| Crystal | System | Functional | Remark | Stable charge across the gap of amorphous In2O3 [e] |
|---|---|---|---|---|
| tin on the indium site with added hydrogen near the interface of a-HfO2 on a-In2O3 | 0.3 Å into the a-In2O3 from interface 1 | HISS | one site in one model; shallow levels aren't counted; its depth differs with its charge | 2 |